Calculations on B2 rhodium aluminide (uniaxially strained by +2% along [110]) with HSE06 yield a calculated band gap of 0.00 eV.